When substitutional Be in niobium metal (Nb) (Im-3m, #229) is calculated with LAK + defect scattering theory, the residual resistivity in the dilute limit is 4.90 μΩ cm per at.%. We ran PBEsol ΔSCF on r2SCAN+rVV10 geometries on a Mo atom (in ClMoO2; bonded to 2 O and Cl, and to As of the surface) of the adsorbed product of the step MoO2Cl2 → MoO2Cl* + Cl* on bare GaAs(110) (coverage 0.74 per nm²) (remark: its lab check passed, but had no case like this; its calibration, in a metal, may not carry over; the product may have lower forms; less sure, as electrons probably drifted into a level that the hole pulls down; functionals disagree widely; less sure for a transition metal in a compound) and found that its core-level Mo 3d5/2 binding energy (from the vacuum level of the adsorbate-free surface, calibrated to one measured line) is 235.30 eV. When an intermediate of the gas-phase ligand exchange ScBr3 + Al(CH3)3 → Sc(CH3)Br2 + Al(CH3)2Br (singlet, with both the old and the new bonds) is calculated with PBE0-D3(BJ)//ωB97X-D3(BJ) (remark: not checked against measurements), the enthalpy at 298 K relative to the separated reactants is -145.2 kJ/mol. We ran hybrid DFT (HSE06) on a pair made of F substituting for O and P substituting for Si in low quartz (silicon dioxide) (charge +1, spin 1/2, about C1 symmetry, nucleus: O with 1 P at 1.55 Å and 1 Si at 1.68 Å, 1.55 Å from the atom with the most spin) (remark: this charge is never the stable one) and found that its isotropic ¹⁷O hyperfine coupling a is -38.3 MHz, its axial ¹⁷O hyperfine coupling b (A∥ = a + 2b) is -19.8 MHz, its quadrupole coupling eQVzz/h of ¹⁷O is -6.70 MHz, its field-gradient asymmetry η is 0.39, its net spin on the atom (in its Voronoi cell) is 0.104 electrons and its net s spin on the atom (in its PAW sphere) is 0.005 electrons. We ran rev-vdW-DF2//r2SCAN+rVV10 on the etch step (*Ge)2SiCl2 + HCl(g) → (*Ge)SiCl3 + *GeH (HCl breaking the Si-Ge back bond; once the site has reacted with 1 Cl2) on dimerized Si0.5Ge0.5(100)-(2×1) with all dimer atoms singly capped by chlorine (Si site with initial bond lengths Si-Cl 2.03, 2.09 Å and Si-Ge 2.37, 2.43 Å, breaking the 2.37 Å bond, 1.22 nm² cell) (remark: not checked against measurements; includes the strain of a crowded layer; one random arrangement of the alloy) and found that its adsorption energy before reaction (negative if bound) is -0.18 eV and its reaction energy (from the separated reactants to the product, at the best site found) is -0.88 eV. When an O atom (bonded to 1 In, 2 Ga and 1 Zn; to 2 Ga and 2 Zn without the defect; 2.83 Å from the defect) at interstitial H (charge -1; as a hydroxyl; nearest metals Zn at 2.4 Å, Ga at 2.6 Å, Ga at 2.7 Å, Zn at 3.0 Å and Ga at 3.0 Å) in a-In–Ga–Zn–O with cation ratio In:Ga:Zn = 1:1:2 is calculated with DFT (r2SCAN) (remark: such values missed their lab check; a learned potential made the glass; metals trap two of the electrons, and in HSE06 such forms are almost never as stable as charge +1), the quadrupole coupling C_Q of ¹⁷O is 3.46 MHz and the field-gradient asymmetry η is 0.84. When the reaction HCl* → Cl* + H* on hexagonal MoSi2(10-11) is calculated with non-spin-polarized r2SCAN+rVV10//rev-vdW-DF2 in VASP (remark: the same calculation in rev-vdW-DF2 missed its lab check; these minima needn't be the lowest), the forward barrier from the local minimum just before the transition state is 0.211 eV and the reverse barrier from the local minimum just after the transition state is 1.574 eV. When Hf–vacancy pair on the Si sublattice in hafnium disilicide (HfSi2) (Cmcm, #63) is calculated with RPBE (remark: the same calculation in r2SCAN missed its lab check on diffusion in compounds), the activation energy of diffusion, formation plus migration (along c, stoichiometric crystal at 300 °C) is 4.75 eV and the migration barrier counted from the lowest metastable state on its path (along c) is 0.98 eV.